transition-state theory on r2SCAN+rVV10 predicts that Mo(CO)6 adsorbed on a full inhibitor layer of bis(dimethylamino)dimethylsilane (bound by SiMe2(NMe2)2 → SiC6H17N2* + ½ H2; 2.0 per nm²) on bare Mo(110) (1.54 nm² cell, gas at 10 Pa) (remark: not checked against measurements; with estimated vibrations) has a log10 of the equilibrium fractional coverage by the intact molecule, ignoring reactions (250 °C) of -8.4. transition-state theory on optB88-vdW//r2SCAN+rVV10 predicts that tricarbonyl(1,3-cyclohexadiene)ruthenium adsorbed on a full inhibitor layer of trimethoxy(propyl)silane (bound by Si(nPr)(OMe)3 → SiC6H15O3* + ½ H2; 1.9 per nm²) on clean Ru(0001) (10 Pa gas pressure, 1.57 nm² cell) (remark: not checked against measurements; it binds more strongly between the inhibitors; with estimated vibrations) has a log10 of the equilibrium fractional coverage by the intact molecule, ignoring reactions (250 °C) of -7.0. transition-state theory on optB88-vdW//r2SCAN+rVV10 predicts that HfCl4 adsorbed on a full inhibitor layer of 3-hexyne (bound by hexyne → C6H9* + ½ H2; 3.4 per nm²), less one molecule per cell, on clean W(110) (10 Pa gas pressure, 1.48 nm² cell) (remark: not checked against measurements; with estimated vibrations) has a log10 of the equilibrium fractional coverage by the intact molecule, ignoring reactions (250 °C) of -6.4. transition-state theory on optB88-vdW//r2SCAN+rVV10 predicts that tricarbonyl(cycloheptatriene)molybdenum adsorbed on a full inhibitor layer of (dimethylamino)trimethylsilane (bound by SiMe3(NMe2) + H* → SiC3H9* + C2H7N; 2.7 per nm²) on a-Al2O3 with an OH site density of 7.2 sites/nm² (10 Pa gas pressure, 1.11 nm² cell) (remark: not checked against measurements; one patch of a glass that a learned potential made; the slab has a lower form; with estimated vibrations) has a log10 of the equilibrium fractional coverage by the intact molecule, ignoring reactions (250 °C) of -5.1. transition-state theory on r2SCAN+rVV10 predicts that tricarbonyl(trimethylenemethane)ruthenium adsorbed on a full inhibitor layer of acetylacetone (enol) (bound by Hacac → C5H7O2* + H*; 2.6 per nm²) on clean C54-TiSi2(001) surface (10 Pa gas pressure, 1.57 nm² cell) (remark: not checked against measurements; the slab has a lower form; with estimated vibrations) has a log10 of the equilibrium fractional coverage by the intact molecule, ignoring reactions (250 °C) of -8.7. transition-state theory on rev-vdW-DF2//r2SCAN+rVV10 predicts that MoCl5 adsorbed on a full inhibitor layer of ethanol (bound by EtOH + OH* → C2H5O* + H2O; 5.9 per nm²) on a-HfO2 with an OH site density of 6.7 sites/nm² (10 Pa gas pressure, 1.19 nm² cell) (remark: not checked against measurements; one patch of a glass that a learned potential made; with estimated vibrations) has a log10 of the equilibrium fractional coverage by the intact molecule, ignoring reactions (400 °C) of -8.9. transition-state theory on ωB97M-V//r2SCAN+rVV10 gives bis(ethylcyclopentadienyl)ruthenium adsorbed on a full inhibitor layer of dichlorodimethylsilane (bound by SiMe2Cl2 + H* → SiC2H6Cl* + HCl; 2.6 per nm²), less one molecule per cell, on amorphous Si3N4 with 4.3 NH2 and 4.3 NH per nm² (1.16 nm² cell, gas at 10 Pa) (remark: not checked against measurements; one patch of a glass that a learned potential made; the slab has a lower form; with estimated vibrations) a log10 of the equilibrium fractional coverage by the intact molecule, ignoring reactions (250 °C) of -4.8. transition-state theory on optB88-vdW//r2SCAN+rVV10 gives bis(ethylcyclopentadienyl)ruthenium adsorbed on a full inhibitor layer of (dimethylamino)trimethylsilane (bound by SiMe3(NMe2) + H* → SiC3H9* + C2H7N; 3.4 per nm²), less one molecule per cell, on a-InGaZnO4 with an OH site density of 6.9 sites/nm² (10 Pa gas pressure, 1.16 nm² cell) (remark: not checked against measurements; one patch of a glass that a learned potential made; the slab has a lower form; with estimated vibrations) a log10 of the equilibrium fractional coverage by the intact molecule, ignoring reactions (250 °C) of -5.4. transition-state theory on optB88-vdW//r2SCAN+rVV10 predicts that tetrakis(dimethylamido)hafnium adsorbed on a full inhibitor layer of butanethiol (bound by BuSH → C4H9S* + ½ H2; 6.1 per nm²), less one molecule per cell, on bare Cu(111) (1.48 nm² cell, gas at 10 Pa) (remark: not checked against measurements; with estimated vibrations) has a log10 of the equilibrium fractional coverage by the intact molecule, ignoring reactions (250 °C) of -7.1. transition-state theory on optB88-vdW//r2SCAN+rVV10 gives MoF6 adsorbed on a full inhibitor layer of ethanol (bound by EtOH → C2H5O* + ½ H2; 6.7 per nm²) on bare TiN(100) (1.78 nm² cell, gas at 10 Pa) (remark: not checked against measurements; each molecule is taken to wait as the bound ion; it binds more strongly between the inhibitors; its electronic state is in doubt; the adsorbed precursor is ionized, so this holds only at about one per cell; with estimated vibrations) a log10 of the equilibrium fractional coverage by the intact molecule, ignoring reactions (400 °C) of -1.0. transition-state theory on ωB97M-V//r2SCAN+rVV10 gives MoO2Cl2 adsorbed on a full inhibitor layer of trimethoxy(propyl)silane (bound by Si(nPr)(OMe)3 + H* → SiC5H13O2* + CH4O; 2.8 per nm²), less one molecule per cell, on a-SiO2 with an OH site density of 4.1 sites/nm² (10 Pa gas pressure, 1.45 nm² cell) (remark: not checked against measurements; one patch of a glass that a learned potential made; the slab has a lower form; with estimated vibrations) a log10 of the equilibrium fractional coverage by the intact molecule, ignoring reactions (400 °C) of -7.0. transition-state theory on r2SCAN+rVV10 gives bis(ethylcyclopentadienyl)ruthenium adsorbed on a full inhibitor layer of pyridine (bound by pyridine + H* → C5H6N*; 1.4 per nm²), less one molecule per cell, on a-TiO2 with an OH site density of 4.1 sites/nm² (10 Pa gas pressure, 1.46 nm² cell) (remark: not checked against measurements; one patch of a glass that a learned potential made; with estimated vibrations) a log10 of the equilibrium fractional coverage by the intact molecule, ignoring reactions (250 °C) of -5.6. transition-state theory on r2SCAN+rVV10 gives trimethoxy(propyl)silane adsorbed on hydroxylated ZrO2(-111) in the monoclinic phase, with 4.5 bridging OH/nm² (10 Pa gas pressure, 1.33 nm² cell) (remark: not checked against measurements; includes a rearrangement of the surface) a log10 of the equilibrium fractional coverage by the intact molecule, ignoring reactions (250 °C) of 0.0. transition-state theory on rev-vdW-DF2//r2SCAN+rVV10 predicts that BCl3 adsorbed on clean p(2×2)-reconstructed Si0.5Ge0.5(100) surface with asymmetric dimers (10 Pa gas pressure, 1.22 nm² cell) (remark: not checked against measurements; one random arrangement of the alloy) has a log10 of the equilibrium fractional coverage by the intact molecule, ignoring reactions (250 °C) of -8.4. transition-state theory on rev-vdW-DF2//r2SCAN+rVV10 predicts that HfCl4 adsorbed on a full inhibitor layer of butanethiol (bound by BuSH + OH* → C4H9S* + H2O; 4.1 per nm²) on a-MoO3 surface (4.1 OH nm⁻²) representing the native oxide of molybdenum (10 Pa gas pressure, 1.46 nm² cell) (remark: not checked against measurements; one patch of a glass that a learned potential made; with estimated vibrations) has a log10 of the equilibrium fractional coverage by the intact molecule, ignoring reactions (250 °C) of -9.9. transition-state theory on optB88-vdW//r2SCAN+rVV10 gives MoO2Cl2 adsorbed on a full inhibitor layer of aniline (bound by aniline → C6H6N* + ½ H2; 2.0 per nm²) on bare Co(0001) (1.47 nm² cell, gas at 10 Pa) (remark: not checked against measurements; the inhibitors move aside, over an unknown barrier; with estimated vibrations) a log10 of the equilibrium fractional coverage by the intact molecule, ignoring reactions (400 °C) of -3.8. transition-state theory on ωB97M-V//r2SCAN+rVV10 predicts that bis(ethylcyclopentadienyl)ruthenium adsorbed on a full inhibitor layer of ethanol (bound by EtOH + OH* → C2H5O* + H2O; 4.7 per nm²) on a-Ta2O5 with an OH site density of 4.7 sites/nm² (10 Pa gas pressure, 1.27 nm² cell) (remark: not checked against measurements; one patch of a glass that a learned potential made; the slab has a lower form; with estimated vibrations) has a log10 of the equilibrium fractional coverage by the intact molecule, ignoring reactions (250 °C) of -8.1. transition-state theory on rev-vdW-DF2//r2SCAN+rVV10 gives bis(ethylcyclopentadienyl)ruthenium adsorbed on a full inhibitor layer of aniline (bound by aniline + OH* → C6H6N* + H2O; 4.2 per nm²), less one molecule per cell, on Cu2O(100) with 5.6 bridging OH per 100 Å² (model for the native oxide on copper) (10 Pa gas pressure, 1.43 nm² cell) (remark: not checked against measurements; with estimated vibrations) a log10 of the equilibrium fractional coverage by the intact molecule, ignoring reactions (250 °C) of -8.6.